{"compound": "CaAl2(CO3)2(OH)4·4H2O", "space_group": "P-1, #2", "method": "r2SCAN+rVV10", "energy separation between the two highest valence bands [eV]": 0.00}
{"compound": "CoC2N4H2 (cobalt hydrogencyanamide)", "space_group": "Pnnm, #58", "method": "r²SCAN", "shear modulus of elasticity [GPa]": 15.7, "Young's modulus of elasticity [GPa]": 40.9, "Poisson ratio (ν)": 0.31, "ρ [g/cc]": 2.53, "bulk modulus under hydrostatic loading [GPa]": 34.7, "universal anisotropy index A^U": 8.8}
{"compound": "K4 Np3 O12 Tl1", "space_group": "Im-3m, #229", "method": "r2SCAN+U", "mean Bader basin volume V_Bader of K [Å³]": 18.7, "mean Bader basin volume V_Bader of Tl [Å³]": 18.8, "mean Bader basin volume V_Bader of Np [Å³]": 14.1, "mean Bader basin volume V_Bader of O [Å³]": 15.2}
{"compound": "Ta6Nb5Rh", "space_group": "Immm", "method": "r²SCAN", "average Ta Bader charge [e]": 0.16, "average Nb Bader charge [e]": 0.12, "average Rh Bader charge [e]": -1.52}
{"compound": "Al1 Dy3 Ni1 S7", "space_group": "P6_3, #173", "method": "r²SCAN", "remark": "4f levels left out; 4f moments left out", "band-gap shift per unit pressure [meV/GPa]": -25.9, "calculated derivative of the band gap with respect to ln V [eV]": 1.80, "calculated volume deformation potential of the minimum direct band gap [eV]": 1.41, "normalized volume derivative of the magnetic moment, (V/M)(dM/dV)": 0.11, "bulk modulus under hydrostatic loading [GPa]": 69.7}
{"compound": "Np1 O6 Rb2 Sr2", "space_group": "C2/m, #12", "method": "r2SCAN+U", "Np atomic magnetic moment μ(Np) [Bohr magnetons]": 1.07}
{"compound": "As1 Li1 Mo1 O6", "space_group": "P2_1, #4", "method": "r2SCAN shifted to the HSE06 gap", "energy at which direct absorption first reaches 1 per micrometre [eV]": 4.50, "calculated E_onset − E_g [eV]": 0.44, "energy at which direct absorption first reaches 10 per micrometre [eV]": 4.80, "linear absorption coefficient (direct transitions, 589 nm) [per μm]": 0.00, "limiting efficiency of a 0.5-micrometre-thick solar cell based on the direct absorption spectrum [%]": 0.0}
{"compound": "Mg1 Sb1 Zr1", "space_group": "I4/mmm, #139", "method": "r²SCAN", "remark": "metallic, and in good metals electrons carry most of the heat", "B/G": 1.84, "longitudinal sound velocity [km/s]": 4.70, "transverse acoustic velocity [km/s]": 2.64, "v_m [km/s]": 2.93, "characteristic Debye temperature Θ [K]": 305, "minimum lattice contribution to the thermal conductivity [W m⁻¹ K⁻¹]": 0.68}
{"compound": "Ca1 O6 Te1 Ti1", "space_group": "P312, #149", "method": "r²SCAN", "shear modulus of elasticity [GPa]": 53.8, "Young's modulus of elasticity [GPa]": 139, "Poisson ratio (ν)": 0.29, "ρ [g/cc]": 4.48, "bulk modulus under hydrostatic loading [GPa]": 99.5, "universal anisotropy index A^U": 0.93}
{"compound": "Cu1 Hf1 In1 Ni1", "space_group": "F-43m, #216", "method": "r²SCAN", "imaginary part of the interband dielectric function at 3 eV": 12, "imaginary part of the interband dielectric function at 5 eV": 13}
{"compound": "La3 Mg1 Y2", "space_group": "P4/mmm, #123", "method": "r²SCAN", "average La Bader charge [e]": 0.25, "average Y Bader charge [e]": -0.08, "average Mg Bader charge [e]": -0.59}
{"compound": "cubic Laves phase titanium diberyllide", "method": "r²SCAN", "real part of the relative permittivity at 633 nm": 0.60, "Im(ε) at 633 nm": 24}
{"compound": "Cl4 La3 Np1 O4", "space_group": "P4mm, #99", "method": "r²SCAN", "size of the spin moment per neptunium atom with spin-orbit interaction included [Bohr magnetons]": 3.30, "spin contribution to the total magnetic moment with SOC [μB per formula unit]": 3.87}
{"compound": "Hf5Nb", "space_group": "P-62m", "method": "r²SCAN", "electron occupation of the 5d subshell per hafnium atom": 3.0, "normalized first moment of the occupied Hf 5d projected density of states about E_F [eV]": -1.91, "electron occupation of the 4d subshell per niobium atom": 4.3, "normalized first moment of the occupied Nb 4d projected density of states about E_F [eV]": -1.84}
{"compound": "La2 N4 Sr1 Ti1", "space_group": "Cmcm, #63", "method": "r2SCAN shifted to the HSE06 gap", "refractive index n (λ → ∞)": 2.57, "ε_inf": 6.61, "refractive index n (λ = 589 nm)": 2.82, "long-wavelength Δn": 0.056, "Δn(589 nm)": 0.050, "energy at which direct absorption first reaches 1 per micrometre [eV]": 2.31}
{"compound": "Al1 C2 Hf4 Sn1", "space_group": "P-6m2, #187", "method": "r²SCAN", "imaginary part of the interband dielectric function at 0.5 eV": 35, "imaginary part of the interband dielectric function at 0.75 eV": 24, "imaginary part of the interband dielectric function at 1 eV": 28, "imaginary part of the interband dielectric function at 1.25 eV": 25, "imaginary part of the interband dielectric function at 1.5 eV": 20, "imaginary part of the interband dielectric function at 2 eV": 15}